Q: What does rev-vdW-DF2//r²SCAN+rVV10 give for the reaction O-H* + Hf(NMe2)4 → O-Hf(NMe2)3* + HNMe2 (Hf(NMe2)4 = tetrakis(dimethylamido)hafnium) at a full inhibitor layer of aniline (bound by aniline + OH* → C6H6N* + H2O; 4.9 per nm²), less one molecule per cell, on hydroxylated wurtzite ZnO(0001), with 5.6 bridging OH per nm² (1.44 nm² cell) (remark: not checked against measurements; from a constrained structure, not a true saddle; its electronic state is in doubt; the polar slab has an unscreened field)?
A: The transition-state energy (relative to the separated reactants) is 3.34 eV, the activation barrier (from the adsorbed state) is 3.95 eV and the shift of the transition-state energy by the inhibitor (inhibited less uninhibited surface, each at its best site) is 5.84 eV.

Task: estimate the r²SCAN+rVV10 result for the reaction O-H* + MoO2Cl2 → O-MoO2Cl* + HCl at a full inhibitor layer of bis(dimethylamino)dimethylsilane (bound by SiMe2(NMe2)2 + H* → SiC4H12N* + C2H7N; 1.7 per nm²) on amorphous HfO2 with 6.7×10¹⁴ OH/cm² (in-plane cell area 1.19 nm²) (remark: not checked against measurements; a structure isn't fully relaxed; from a constrained structure, not a true saddle; one patch of a glass that a learned potential made).
Answer: transition-state energy (relative to the separated reactants) -0.87 eV, activation barrier (from the adsorbed state) 0.82 eV and shift of the transition-state energy by the inhibitor (inhibited less uninhibited surface, each at its best site) 0.24 eV

Task: estimate the transition-state theory on rev-vdW-DF2//r²SCAN+rVV10 result for the reaction O-H* + Ta(NtBu)(NMe2)3 → O-Ta(NtBu)(NMe2)2* + HNMe2 (Ta(NtBu)(NMe2)3 = (tert-butylimido)tris(dimethylamido)tantalum) at a full inhibitor layer of (dimethylamino)trimethylsilane (bound by SiMe3(NMe2) + H* → SiC3H9* + C2H7N; 2.8 per nm²) on amorphous SiO2 with 4.1×10¹⁴ OH/cm² (1.45 nm² slab cell, gas phase at 10 Pa) (remark: not checked against measurements; from a constrained structure, not a true saddle; one patch of a glass that a learned potential made; the slab has a lower form; with estimated vibrations).
Answer: log10 of the net rate per site in s⁻¹, ignoring competing reactions (150 °C) -24.7, log10 of the net rate per site in s⁻¹, ignoring competing reactions (250 °C) -20.8 and log10 of the net rate per site in s⁻¹, ignoring competing reactions (350 °C) -18.1

Q: What does transition-state theory on rev-vdW-DF2//r²SCAN+rVV10 give for TiI4 adsorbed on pristine Cu(111) (in-plane cell area 0.88 nm²) (remark: this method missed its lab check on desorption)?
A: The Arrhenius activation energy of molecular desorption (250 °C) is 2.16 eV, the log10 of the rate constant of molecular desorption in s⁻¹ (150 °C) is -8.8, the log10 of the rate constant of molecular desorption in s⁻¹ (250 °C) is -3.8, the log10 of the rate constant of molecular desorption in s⁻¹ (350 °C) is -0.5 and the log10 of the rate constant of molecular desorption in s⁻¹ (450 °C) is 1.9.

Task: estimate the r²SCAN+rVV10 result for the reaction O-H* + MoO2Cl2 → O-MoO2Cl* + HCl at a full inhibitor layer of (dimethylamino)trimethylsilane (bound by SiMe3(NMe2) + H* → SiC3H9* + C2H7N; 2.3 per nm²), less one molecule per cell, on rutile SnO2(110) with 4.7 nm⁻² terminal OH and 4.7 nm⁻² bridging OH (in-plane cell area 1.29 nm²) (remark: sensitive to the slab's thickness).
Answer: Bader charge of the reacting O atom at the transition state -1.18 e, Bader charge of the reacting H atom at the transition state 0.46 e, Bader charge of the reacting Mo atom at the transition state 2.65 e and Bader charge of the reacting Cl atom at the transition state -0.51 e

Task: estimate the rev-vdW-DF2//r²SCAN+rVV10 result for the reaction SiH3(NSi2H6) → SiH2(NSi2H6)* + H* at a full inhibitor layer of butanethiol (bound by BuSH → C4H9S* + ½ H2; 5.6 per nm²), less one molecule per cell, on bare TiN(100) (1.78 nm² cell) (remark: not checked against measurements; its electronic state is in doubt; the reference layer relaxed to a lower form).
Answer: activation barrier (from the adsorbed state) 1.68 eV

Task: estimate the transition-state theory on r²SCAN+rVV10 result for H2 adsorbed on AlN(0001) with its topmost Al atoms 75% NH2-capped and 25% NH3-capped, following MoOF4 chemisorption via N-H* + MoOF4 → N-MoOF3* + HF (1.00 nm² slab cell, gas phase at 10 Pa) (remark: not checked against measurements; the polar slab has an unscreened field; the precursor's own reaction is doubtful; the reference surface relaxed to a lower form).
Answer: log10 of the equilibrium fractional coverage by the intact molecule, ignoring reactions (250 °C) -7.6

Q: What does transition-state theory on ωB97M-V//r²SCAN+rVV10 give for tetrakis(dimethylamido)hafnium adsorbed on a full inhibitor layer of phenol (bound by phenol → C6H5O* + H*; 1.7 per nm²), less one molecule per cell, on a-Si3N4 with 4.3 NH2/nm² and 4.3 NH/nm² (1.16 nm² slab cell, gas phase at 10 Pa) (remark: not checked against measurements; one patch of a glass that a learned potential made; the slab has a lower form; with estimated vibrations)?
A: The log10 of the equilibrium fractional coverage by the intact molecule, ignoring reactions (250 °C) is -7.2.

Q: What does rev-vdW-DF2//r²SCAN+rVV10 give for the reaction Mo(CO)6 → Mo(CO)6* (between the inhibitors) at a full inhibitor layer of iodoethane (bound by EtI → C2H5* + I*; 2.6 per nm²), less one molecule per cell, on bare Mo(110) (1.54 nm² cell) (remark: not checked against measurements; the inhibitors move aside, over an unknown barrier)?
A: The reaction energy (from the separated reactants to the adsorbed products) is -3.75 eV.

Task: estimate the transition-state theory on ωB97M-V//r²SCAN+rVV10 result for the reaction O-H* + Ru(EtCp)2 → O-Ru(EtCp)* + EtCpH (Ru(EtCp)2 = bis(ethylcyclopentadienyl)ruthenium) at a full inhibitor layer of (dimethylamino)trimethylsilane (bound by SiMe3(NMe2) + H* → SiC3H9* + C2H7N; 2.5 per nm²), less one molecule per cell, on amorphous Si2N2O with 1.7 NH2, 3.4 OH and 3.4 NH per nm² (1.18 nm² cell, gas at 10 Pa) (remark: not checked against measurements; its edge-sharing tetrahedra may be unusually reactive; one patch of a glass that a learned potential made; the slab has a lower form; with estimated vibrations).
Answer: Arrhenius activation energy of the reaction from the adsorbed state (250 °C) 3.00 eV, log10 of the rate constant of the reaction from the adsorbed state in s⁻¹ (250 °C) -16.1, log10 of the reverse rate constant in s⁻¹ (250 °C) 8.3 and log10 of the reaction probability per collision (250 °C) -26.6

Q: What does r²SCAN+rVV10 give for the reaction Ge-H* + Ru(EtCp)2 → Ge-Ru(EtCp)* + EtCpH (Ru(EtCp)2 = bis(ethylcyclopentadienyl)ruthenium) on hydrogen-passivated Si0.5Ge0.5(100)-(2×1) surface with a single H on every dimer atom (in-plane cell area 1.22 nm²) (remark: one random arrangement of the alloy)?
A: The zero-point correction to the transition-state energy (relative to the separated reactants) is 0.05 eV.

Q: What does transition-state theory on rev-vdW-DF2//r²SCAN+rVV10 give for the reaction Ru(dmbd)(CO)3 → Ru(dmbd)(CO)2* + CO (Ru(dmbd)(CO)3 = tricarbonyl(2,3-dimethylbutadiene)ruthenium) on Si(100)-(2×1):OH,H (one pair per dimer, OH confined to one side of the dimer row) (1.18 nm² slab cell, gas phase at 10 Pa) (remark: this method missed its lab check on sticking probabilities; with estimated vibrations)?
A: The log10 of the net rate per site in s⁻¹, ignoring competing reactions (150 °C) is -14.6, the log10 of the net rate per site in s⁻¹, ignoring competing reactions (250 °C) is -12.0, the log10 of the net rate per site in s⁻¹, ignoring competing reactions (350 °C) is -10.2 and the log10 of the net rate per site in s⁻¹, ignoring competing reactions (450 °C) is -8.9.

Q: What does transition-state theory on HSE06-D3(BJ)//r²SCAN+rVV10 give for the reaction [C6H6N]* + Ru(EtCp)2 → EtCp* + [C6H6N]Ru(EtCp) (Ru(EtCp)2 = bis(ethylcyclopentadienyl)ruthenium) at a full inhibitor layer of aniline (bound by aniline + OH* → C6H6N* + H2O; 3.3 per nm²) on hydroxylated (0001) face of hexagonal La2O3 at an areal OH density of 10.0 nm⁻² (1.20 nm² slab cell, gas phase at 10 Pa) (remark: not checked against measurements; from a constrained structure, not a true saddle; the final products' energy is unknown; the slab has a lower form; the surface has many forms, and lower ones may exist; with estimated vibrations)?
A: The log10 of the net rate per site in s⁻¹, ignoring competing reactions (150 °C) is -63.1, the log10 of the net rate per site in s⁻¹, ignoring competing reactions (250 °C) is -51.3 and the log10 of the net rate per site in s⁻¹, ignoring competing reactions (350 °C) is -43.3.

Q: What does transition-state theory on optB88-vdW//r²SCAN+rVV10 give for the reaction Ru(EtCp)2 → C14H17Ru* + H* (by C-H scission; Ru(EtCp)2 = bis(ethylcyclopentadienyl)ruthenium) at a full inhibitor layer of (dimethylamino)trimethylsilane (bound by SiMe3(NMe2) → SiC5H14N* + ½ H2; 2.0 per nm²), less one molecule per cell, on pristine Rh(111) (0.99 nm² slab cell, gas phase at 10 Pa) (remark: not checked against measurements; crowded by its periodic images; its electronic state is in doubt; r2SCAN+rVV10's magnetism here may be an artefact; with estimated vibrations)?
A: The Arrhenius activation energy of the reaction from the adsorbed state (250 °C) is 0.67 eV and the log10 of the rate constant of the reaction from the adsorbed state in s⁻¹ (250 °C) is 6.5.

Task: estimate the r²SCAN+rVV10 result for the reaction MoCl5 → MoCl4* + Cl* at a full inhibitor layer of (dimethylamino)dimethyl(3,3,3-trifluoropropyl)silane (bound by SiMe2(C2H4CF3)(NMe2) + H* → SiC5H10F3* + C2H7N; 1.8 per nm²) on amorphous Al2O3 with 7.2×10¹⁴ OH/cm² (in-plane cell area 1.11 nm²) (remark: not checked against measurements; a product has no bond to the surface, and might desorb; a surface atom is drawn up, over an unknown barrier; one patch of a glass that a learned potential made; other bonds change too; the slab has a lower form).
Answer: reaction energy (from the separated reactants to the adsorbed products) -1.62 eV

Task: estimate the transition-state theory on rev-vdW-DF2//r²SCAN+rVV10 (no better than guessing on published processes) result for the initial uptake of tetrakis(ethylmethylamido)hafnium with no inhibitor on bare Cu(111) versus 4H-SiC(0001), with one OH on each top Si atom (10 Pa precursor partial pressure) (remark: this method missed its lab check on sticking probabilities; first steps on ideal surfaces, not a film's selectivity; this approach missed its lab check on selectivity; uptake on Cu(111) may be too high).
Answer: log10 of the uptake rate on Cu(111) over that on hydroxylated SiC (150 °C) 1.5, log10 of the uptake rate on Cu(111) over that on hydroxylated SiC (250 °C) 2.2 and log10 of the uptake rate on Cu(111) over that on hydroxylated SiC (350 °C) 1.9

Q: What does r²SCAN+rVV10 give for the reaction LaCp3 → C15H14La* + H* (by C-H scission; LaCp3 = tris(cyclopentadienyl)lanthanum) at a full inhibitor layer of aniline (bound by aniline → C6H6N* + ½ H2; 2.7 per nm²), less one molecule per cell, on pristine W(110) (in-plane cell area 1.48 nm²)?
A: The Bader charge of the reacting W atom at the transition state is 0.26 e, the Bader charge of the reacting C atom at the transition state is -0.52 e and the Bader charge of the reacting H atom at the transition state is -0.21 e.

Task: estimate the transition-state theory on rev-vdW-DF2//r²SCAN+rVV10 result for the reaction Ru(acac)2(CO)2 → RuC12H14O6* (in which the surface's O-H bond parts; Ru(acac)2(CO)2 = bis(acetylacetonato)dicarbonylruthenium) on wz-CoO(0001) with 5.7 bridging OH nm⁻², as a model of the native oxide on cobalt (1.40 nm² slab cell, gas phase at 10 Pa) (remark: this method missed its lab check on sticking probabilities; a lower, reacted state exists; this method nearly closes the oxide's gap).
Answer: Arrhenius activation energy of the reaction from the adsorbed state (250 °C) 0.83 eV, log10 of the rate constant of the reaction from the adsorbed state in s⁻¹ (250 °C) 3.9, log10 of the reverse rate constant in s⁻¹ (250 °C) 1.5 and log10 of the forward rate per site in s⁻¹, ignoring the reverse reaction (250 °C) -4.4

Q: What does optB88-vdW//r²SCAN+rVV10 give for the reaction Mo(NtBu)2(NMe2)2 → C12H29MoN4* + H* (by C-H scission; Mo(NtBu)2(NMe2)2 = bis(tert-butylimido)bis(dimethylamido)molybdenum) on amorphous RuO2 film on Ru(0001) bearing 3.8 OH/nm² (model of the native oxide on Ru) (in-plane cell area 1.57 nm²) (remark: r2SCAN+rVV10 missed its lab check on barriers; includes a change of the surface's moments; its electronic state is in doubt; one patch of a glass that a learned potential made)?
A: The activation barrier (from the adsorbed state) is 1.08 eV.

Q: What does optB88-vdW//r²SCAN+rVV10 give for the reaction MoOF3* + H2 → MoHOF2* + HF on Cu2O(100) with 5.6 bridging OH per nm² (a model of copper's native oxide), carrying the product of O-H* + MoOF4 → O-MoOF3* + HF (in-plane cell area 1.43 nm²) (remark: not checked against measurements; the precursor's own reaction is doubtful)?
A: The activation barrier (from the adsorbed state) is 1.15 eV, the transition-state energy (relative to the separated reactants) is 1.05 eV, the reaction energy (from the separated reactants to the adsorbed products) is 0.91 eV, the reaction energy (from the separated reactants to the separated products) is 1.41 eV and the desorption energy of the gaseous product is 0.49 eV.

Q: What does r²SCAN+rVV10 give for the reaction Ru(EtCp)2 → C14H17Ru* + H* (by C-H scission; Ru(EtCp)2 = bis(ethylcyclopentadienyl)ruthenium) on Co(0001) with 1 ML of H in fcc hollow sites (in-plane cell area 0.84 nm²) (remark: this method missed its lab check on barriers; crowded by its periodic images)?
A: The activation barrier (from the adsorbed state) is 1.98 eV and the transition-state energy (relative to the separated reactants) is 1.01 eV.

Task: estimate the r²SCAN+rVV10 result for the reaction HfCp2Me2 → Hf(C5H5)Me2* + C5H5* (HfCp2Me2 = bis(cyclopentadienyl)dimethylhafnium) at a full inhibitor layer of acetic acid (bound by AcOH → C2H3O2* + ½ H2; 7.6 per nm²) on bare Ru(0001) (1.57 nm² cell) (remark: not checked against measurements; a structure isn't fully relaxed; a surface atom is drawn up, over an unknown barrier; the inhibitors move aside, over an unknown barrier; the top may be a constrained point on the way into the layer).
Answer: transition-state energy (relative to the separated reactants) 6.66 eV

Q: What does rev-vdW-DF2//r²SCAN+rVV10 give for the reaction [C5H4N]H* + MoCl5 → [C5H4N]MoCl4* + HCl at a full inhibitor layer of pyridine (bound by pyridine → C5H4N* + H*; 2.0 per nm²) on amorphous MoO3 with an OH density of 4.1 nm⁻², as a model of native Mo oxide (in-plane cell area 1.46 nm²) (remark: not checked against measurements; may be too low, as electrons probably enter the slab's coarsely sampled conduction band; one patch of a glass that a learned potential made)?
A: The reaction energy (from the separated reactants to the separated products) is -1.67 eV.